Calculated properties

We ran HSE on O<sub>i</sub> in zincblende gallium phosphide and found that its r<sub>min</sub>(O–P), charge state q = 0 is 1.60 Å and its r<sub>min</sub>(O–Ga), charge state q = -2 is 2.04 Å.
When O<sub>i</sub> in ordered InAs<sub>0.25</sub>P<sub>0.75</sub> (P-43m, No. 215) (alloy with an ordered atomic arrangement) is calculated with r2SCAN+rVV10, the r<sub>min</sub>(O–P), charge state q = 0 is 1.59 Å.
When interstitial O in zinc-blende AlP (F-43m) is calculated with DD-RSH-CAM, the r<sub>min</sub>(O–P), charge state q = 0 is 1.58 Å and the r<sub>min</sub>(O–Al), charge state q = -2 is 1.95 Å.